First-principles data

crystal, symmetry, case, measured, method, remark, result
half-Heusler yttrium platinum antimonide, -, -, -, DFT-r2SCAN, -, enthalpy of formation -0.8 eV/atom
orthorhombic La2Si3, "Cmcm, No. 63", -, -, DFT-r2SCAN, -, calculated density 5.17 g cm⁻³; E_compound − E_competing phases 20 meV/atom; atomization energy per atom 5.12 eV/atom; D(EF) 0.56 per eV per atom
T12-silicon, -, -, "Si (Fd-3m): shear modulus = 68.1 GPa (Voigt average of single-crystal constants), Young's modulus = 161 GPa (polycrystal)", DFT-r2SCAN, -, shear modulus 56 GPa; Young's modulus of elasticity 140 GPa
tetragonal KTi2Ta4Bi2, "I4/mmm, No. 139", -, -, DFT-r2SCAN, -, enthalpy of formation -0.2 eV/atom
monoclinic Be2NiAl2GeO8, "P21/c, No. 14", -, -, r²SCAN+U, -, largest atomic magnetic moment 1.66 μ_B; saturation magnetization 0.00 T; magnetic energy difference ΔE = E_other − EFM (lowest-energy other order) -1.6 meV per magnetic atom
rhombohedral Y2S3 (yttrium sulfide), "R-3c, No. 167", -, Y2S3 (P21/m): formation enthalpy = -1180 kJ/mol (298 K), DFT-r2SCAN, -, enthalpy of formation -2.4 eV/atom
CaHf4O9, I-4, "ion: Cu, by: interstitial, directions: 1", -, "a search for hops corrected in HSE06 (with a learned potential, which alone relaxed some or all structures)", here with no correction for the supercell's size, copper interstitial migration energy along the most favorable pathway (HSE06) 1.58 eV
trigonal CuTe (copper monotelluride), "P-3m1, No. 164", -, -, r²SCAN+rVV10, -, bulk modulus 33 GPa
K6Ta5V5O28, Cm, -, -, DFT-r2SCAN, -, atomic volume 14 Å³/atom
monoclinic La2CoVO6, "P21/c, No. 14", -, -, DFT-r2SCAN, the magnetic order is undecided, largest atomic magnetic moment 2.54 μ_B; saturation magnetization 0.19 T; magnetic energy difference ΔE = E_other − EFM (lowest-energy other order) -13 meV per magnetic atom
triclinic Bi3GaTa11NbO36, "P1, No. 1", (10-1) surface, -, DFT-r2SCAN, -, surface formation energy 0.7 J m-2
monoclinic Zn7HfTaO4N5, "Cc, No. 9", (010) surface, -, RPBE, -, ΔE_C (RPBE) 3.77 eV